{"compound": "trigonal O2PTi3", "space_group": "P-3m1", "method": "HSE06", "formation energy [eV/atom]": -1.8}
{"compound": "CoRu6Cu5", "space_group": "Immm", "method": "PBEsol", "formation energy [eV/atom]": 0.4}
{"compound": "orthorhombic PbTaW2", "space_group": "Ama2", "method": "SevenNet-0 (machine-learned potential)", "remark": "doubtful: it relaxed to a cell whose proportions differ from the given one's by over 8%", "formation energy [eV/atom]": 0.5}
{"compound": "tetragonal CoGe6La", "space_group": "P4/mmm", "method": "PBEsol", "formation energy [eV/atom]": -0.2}
{"compound": "tetragonal B2Fe3", "space_group": "P4/mbm", "method": "PBEsol", "formation energy [eV/atom]": -0.4}
{"compound": "monoclinic MgMn3SSeTe2", "space_group": "Cm", "method": "MACE-MPA-0 (machine-learned potential)", "formation energy [eV/atom]": -0.5}
{"compound": "Na4CdAs2", "space_group": "R-3m", "method": "PBEsol", "formation energy [eV/atom]": -0.4}
{"compound": "Au2ScInS4", "space_group": "P2221", "method": "LDA", "remark": "doubtful: it includes the strain energy of another functional's geometry", "formation energy [eV/atom]": -0.7}
{"compound": "rhombohedral F2O2U", "space_group": "R-3m", "expt.": "formation enthalpy = -399 kcal/mol, or -3.46 eV/atom (298 K)", "method": "r2SCAN+D3(BJ)", "formation energy [eV/atom]": -3.5}
{"compound": "tetragonal CdPb2SeTe2", "space_group": "I4/mmm", "method": "PET-OMat-S (machine-learned potential)", "formation energy [eV/atom]": -0.4}
{"compound": "orthorhombic In3Rh", "space_group": "Cmcm", "method": "r2SCAN", "formation energy [eV/atom]": -0.3}
{"compound": "tetragonal Al8Ni3Rh3Ru2", "space_group": "P4/mmm", "system": "P4/mmm configuration, 67% heteroatomic pairs", "method": "PBEsol", "formation energy [eV/atom]": -0.8}
{"compound": "GaAlBi2", "space_group": "P63mc", "method": "r2SCAN+D3(BJ)", "formation energy [eV/atom]": 0.2}
{"compound": "orthorhombic Fe2GaMn4Sn", "space_group": "Pmmm", "method": "LDA", "remark": "doubtful: it includes the strain energy of another functional's geometry", "formation energy [eV/atom]": 0.1}
{"compound": "Sb2Se", "space_group": "C2/m", "method": "PBEsol", "formation energy [eV/atom]": 0.0}
{"compound": "monoclinic La5O12Pb2", "space_group": "C2/m", "method": "PBEsol", "formation energy [eV/atom]": -2.6}
{"compound": "Zr2PdCu3Al2", "space_group": "P3m1", "method": "MACE-MPA-0 (machine-learned potential)", "formation energy [eV/atom]": -0.5}
{"compound": "cubic Ir7Ta", "space_group": "Fm-3m", "method": "HSE06", "remark": "doubtful: it includes the strain energy of another functional's geometry", "formation energy [eV/atom]": -0.4}
{"compound": "trigonal HfNi4Zr", "space_group": "P-3m1", "method": "PBEsol", "formation energy [eV/atom]": -0.5}
{"compound": "trigonal CGaMnMo", "space_group": "P-3m1", "method": "PBEsol", "formation energy [eV/atom]": -0.2}
{"compound": "Fe3CoPtNi7", "space_group": "Pmmm", "method": "PBEsol", "formation energy [eV/atom]": -0.1}
{"compound": "monoclinic AgCdS4Sb", "space_group": "C2", "system": "C2 configuration", "method": "PBEsol", "formation energy [eV/atom]": -0.1}
{"compound": "rhombohedral Al5Ga2P7", "space_group": "R3m", "method": "PET-OMat-S (machine-learned potential)", "formation energy [eV/atom]": -0.6}
{"compound": "tetragonal CdGeNa2S4", "space_group": "I-42m", "method": "r2SCAN", "formation energy [eV/atom]": -0.9}
{"compound": "tetragonal C2Ge2HfSi3", "space_group": "P-4m2", "method": "r2SCAN", "formation energy [eV/atom]": 0.1}
{"compound": "hexagonal GeIrNi3Si", "space_group": "P-6m2", "method": "HSE06", "remark": "doubtful: it includes the strain energy of another functional's geometry", "formation energy [eV/atom]": -0.3}
{"compound": "LaNi2In", "space_group": "Amm2", "method": "RPA@r2SCAN", "formation energy [eV/atom]": -0.3}
{"compound": "orthorhombic Pb4S7Sn3", "space_group": "Imm2", "method": "GAM", "remark": "doubtful: it includes the strain energy of another functional's geometry", "formation energy [eV/atom]": -0.3}
{"compound": "hexagonal AuCuFe2O4", "space_group": "P-6m2", "method": "SCAN+rVV10", "remark": "doubtful: it includes the strain energy of another functional's geometry", "formation energy [eV/atom]": -1.2}
{"compound": "triclinic C10H6Cl2CuI4N2", "space_group": "P-1", "method": "rVV10", "formation energy [eV/atom]": -0.1}
{"compound": "trigonal CZr6", "space_group": "P-31m", "method": "PET-OMAD-S (machine-learned potential)", "formation energy [eV/atom]": -0.2}
{"compound": "MgPb4S3Se2", "space_group": "I4/mmm", "method": "PET-OMAD-S (machine-learned potential)", "formation energy [eV/atom]": -0.7}